crystal, space group, case, theory, result
Cd2HgO3 (cadmium mercury oxide), Imm2, -, DFT-HSE06, "calculated direct gap E_g,dir 0.326 eV; orientationally averaged effective hole mass (harmonic average) 0.193 m0"
BaLaF5 (barium lanthanum fluoride), C2/c, "neutral F-site vacancy (3-fold site), 28-site supercell", DFT-HSE06, calculated widest gap in the density of states around E_F 6.585 eV; calculated energy separation between the highest filled and lowest empty states 1.512 eV; M_tot per cell 1 Bohr magnetons; largest local magnetic moment (spin contribution) 0.072 Bohr magnetons
MoAl5, R-3c, -, r2SCAN+D3(BJ), electronic density of states near the Fermi level (within about 0.4 eV) 0.254 states/eV per atom
ThPtAl intermetallic, P31m, "neutral Th-site vacancy, 54-site supercell", DFT-r2SCAN, average outward movement of the atoms coordinating the defect site -0.016 angstrom; greatest distance moved by any host atom 0.119 angstrom